Calculations on SrLaAl$_4$ [R-3m] with r²SCAN yield a cell volume per atom of 22.8 A^3/atom. With r2SCAN+rVV10, we obtain for KBa8Ag7Te8F8 [I-4m2] a cell volume per atom of 25.3 A^3/atom.